Computed values

A Co atom occupying a Ge lattice site in Ag₂CdGeS₄ [Pna2₁] was studied in the study of a defect (r2SCAN, against HSE06's band edges), where its defect's formation energy in mid-gap, under the growth that favours it equals 1.29 eV.
A H interstitial in K₂Nb₃Cl₉ [C2/m] was studied in the study of a defect (r2SCAN+rVV10, against HSE06's band edges), where its defect's formation energy in mid-gap, under the growth that favours it equals 0.60 eV.
A Rh interstitial in Sc₃IrO₆ [R3̄] was studied in the study of a defect (r2SCAN, against HSE06's band edges), where its defect's formation energy in mid-gap, under the growth that favours it equals 4.51 eV, its interstitial's formation energy in mid-gap, from its element equals 4.33 eV and its defect's formation energy in mid-gap on its cheapest site, under the growth that favours it equals 4.51 eV.
V on Ge's site in α-Ga4GeO8 [C2/m] was studied in the study of a defect (r2SCAN, against HSE06's band edges), where its defect's formation energy in mid-gap, under the growth that favours it equals 0.06 eV.
Within the study of a defect (r2SCAN+rVV10, against HSE06's band edges), a Fe atom occupying an Al lattice site in Al₄Sb₃As [P4̄3m] is found to have a defect's formation energy in mid-gap, under the growth that favours it of 1.53 eV.
Within the study of a defect (r2SCAN, against HSE06's band edges), the Cu self-interstitial in Cu₂CdSnSe₃S [Cm] is found to have a defect's formation energy in mid-gap, under the growth that favours it of 0.84 eV and an interstitial's formation energy in mid-gap, from its element of 0.84 eV.
Within the study of a defect (r2SCAN, against HSE06's band edges), interstitial Si in monoclinic Dy2O3 [C2/m] is found to have a defect's formation energy in mid-gap, under the growth that favours it of -0.03 eV and an interstitial's formation energy in mid-gap, from its element of -0.03 eV.
Within the study of a defect (r2SCAN, against HSE06's band edges), interstitial Au in Sc3Ga5O12 [Ia-3d] is found to have a defect's formation energy in mid-gap, under the growth that favours it of 5.62 eV and a mid-gap cost of interstitial Au from its element of 5.62 eV.
Within the study of a defect (r2SCAN, against HSE06's band edges), Ni on Cu's site in DyCuOSe [P4/nmm] is found to have a defect's formation energy in mid-gap, under the growth that favours it of 0.76 eV.
Within the study of a defect (r2SCAN, against HSE06's band edges), a Nb atom occupying a Si lattice site in tetragonal SiS₂ [I4̄2d] is found to have a defect's formation energy in mid-gap, under the growth that favours it of 1.70 eV.
Within the study of a defect (r2SCAN+rVV10, against HSE06's band edges), a Na interstitial in Ga₂BiP [I4̄2d] is found to have a defect's formation energy in mid-gap, under the growth that favours it of 1.13 eV and an interstitial's formation energy in mid-gap, from its element of 0.24 eV.
A Co interstitial in Cu₆Zn₃Sn₃Se₄S₈ [Cm] was studied in the study of a defect (r2SCAN, against HSE06's band edges), where its defect's formation energy in mid-gap, under the growth that favours it equals 2.00 eV and its interstitial's formation energy in mid-gap, from its element equals 1.75 eV.
A vanadium atom occupying a Ta lattice site in BaTa₆O₁₆ [Amm2] was studied in the study of a defect (r2SCAN, against HSE06's band edges), where its defect's formation energy in mid-gap, under the growth that favours it equals 1.24 eV.
Within the study of a defect (r2SCAN, against HSE06's band edges), interstitial Li in 10H-SiC [P3m1] is found to have a defect's formation energy in mid-gap, under the growth that favours it of 1.27 eV and an interstitial's formation energy in mid-gap, from its element of 1.10 eV.
Within the study of a defect (r2SCAN+rVV10, against HSE06's band edges), interstitial Na in Ag3InGa2Se6 [I-4] is found to have a defect's formation energy in mid-gap, under the growth that favours it of 1.04 eV and an interstitial's formation energy in mid-gap, from its element of -1.02 eV.
A P atom occupying a S lattice site in CaZnOS [P6₃mc] was studied in the study of a defect (r2SCAN, against HSE06's band edges, with one trapped carrier's self-interaction removed), where its defect's formation energy in mid-gap, under the growth that favours it equals 2.22 eV.